Simulation summary

Calculations on an NbOI2-type monolayer of NbOI2 (at -1% biaxial strain, in a form with no polar shift, on the polar form's lattice) with HSE06 on r2SCAN+rVV10 geometries (remark: not checked against measurements) yield an energy referenced to the polar configuration of 8.78 meV per 8-atom cell.
With PBEsol, we obtain for a single layer of NbOI2-type TiOF2 (antipolar form, alternate rows of cells reversed, at the polar phase's lattice) (remark: not checked against measurements; the polar form is unstable) an energy referenced to the polar configuration of -16.90 meV per 8-atom cell.
Calculations on a single layer of NbOI2-structured NbOClBr with Cl and Br alternating on the bridging sites and the metal atoms paired across Cl (in a form with the cell's two metals shifted opposite ways, on the polar form's lattice) with PBEsol (remark: not checked against measurements) yield an energy referenced to the polar configuration of 7.49 meV per 8-atom cell.
With r2SCAN+rVV10, we obtain for an NbOI2-type monolayer of TaOBrI (Br and I on alternate bridges, with the metals paired across Br) (in a form with no polar shift, on the polar form's lattice) (remark: not checked against measurements; it has no polar well) an energy referenced to the polar configuration of 0.0 meV per 8-atom cell.
Calculations on a single layer of NbOI2-structured NbOClI with Cl and I alternating on the bridging sites and the metal atoms paired across Cl (in a form with the cell's two metals shifted opposite ways, on its own relaxed lattice) with PBEsol (remark: not checked against measurements) yield an energy referenced to the polar configuration of 1.21 meV per 8-atom cell.